* ZrTi2VC4 (space group Pmmm), -1.2% biaxial strain in the (001) plane: PBE+SOC density of electronic states g(E) within roughly 0.2 eV on either side of the Fermi level 0.315 states/eV per atom
* LaFeSi (space group P4/nmm), -1% uniaxial strain along [110]: DFT-r2SCAN density of electronic states g(E) within roughly 0.2 eV on either side of the Fermi level 0.904 states/eV per atom, strain energy 1.221 meV/atom, longitudinal stress in uniaxial tension (+) or compression (−) -1.897 GPa
* Cu2PdSn (space group F-43m, #216): RPBE density of electronic states g(E) within roughly 0.2 eV on either side of the Fermi level 0.309 states/eV per atom, avg. Fermi velocity v_F 10.64 10⁵ m/s
* Sb2V3 (space group R-3m, #166), +2% (0001) biaxial strain, out-of-plane dimension fixed: DFT-PBEsol density of electronic states g(E) within roughly 0.2 eV on either side of the Fermi level 0.868 states/eV per atom
* PbSi3 (space group C2/m): SCAN (remark: doubtful) density of electronic states g(E) within roughly 0.2 eV on either side of the Fermi level 0.032 states/eV per atom
* PbSiBi2 (space group P3m1): LAK (remark: doubtful) density of electronic states g(E) within roughly 0.2 eV on either side of the Fermi level 0.214 states/eV per atom
* PbSi2 (space group C2/m, #12): MS2 density of electronic states g(E) within roughly 0.2 eV on either side of the Fermi level 0.043 states/eV per atom
* AuFe3La2Si4 (space group P-4m2, #115): DFT (LDA) (remark: not the ground state; doubtful) density of electronic states g(E) within roughly 0.2 eV on either side of the Fermi level 0.698 states/eV per atom, largest local spin magnetic moment μ_spin 1.048 Bohr magnetons
* Al2O6PbSr (space group P4/mmm, #123), under 1.5 GPa: DFT-r2SCAN density of electronic states g(E) within roughly 0.2 eV on either side of the Fermi level 0.488 states/eV per atom
* alpha-MnTe (space group P63/mmc): DFT (LDA) density of electronic states g(E) within roughly 0.2 eV on either side of the Fermi level 0.245 states/eV per atom, avg. Fermi velocity v_F 3.333 10⁵ m/s, largest local spin magnetic moment μ_spin 4.169 Bohr magnetons [measured: ordered moment 5 μB (NiAs type, for Mn)]
* GeInZn (space group F-43m, #216), cell parameters taken from LiInGe: revPBE density of electronic states g(E) within roughly 0.2 eV on either side of the Fermi level 0.483 states/eV per atom, avg. Fermi velocity v_F 9.568 10⁵ m/s
* Sb4Zn (space group P21/c, #14), cell parameters taken from CdSb4: DFT-PBE (remark: doubtful) density of electronic states g(E) within roughly 0.2 eV on either side of the Fermi level 0.071 states/eV per atom